DFT results

We ran PBEsol+SOC on TiVPb$_2$S$_8$ in No. 164 and found that its density of states within about 0.4 eV of the Fermi level is 0.401 states/eV per atom, its largest spin moment on one atom is 1.249 μB and its largest orbital moment on one atom, in size is 0.025 μB.
We ran BLYP on FeCo$_2$Rh in No. 62 and found that its density of states within about 0.4 eV of the Fermi level is 1.569 states/eV per atom, its spin polarisation near the Fermi level is -0.92 % and its largest spin moment on one atom is 2.434 μB.
When Ni$_7$Pd$_9$ in No. 139 is calculated with MS0 (remark: doubtful: the run may have ended in a false, metastable or unconverged electronic or spin state), the density of states within about 0.4 eV of the Fermi level is 0.949 states/eV per atom, the spin polarisation near the Fermi level is -11.17 % and the largest spin moment on one atom is 1.144 μB.
We ran WC on NaTi2O4 in Pnma and found that its density of states within about 0.4 eV of the Fermi level is 0.521 states/eV per atom, its spin polarisation near the Fermi level is 39.32 % and its largest spin moment on one atom is 0.390 μB.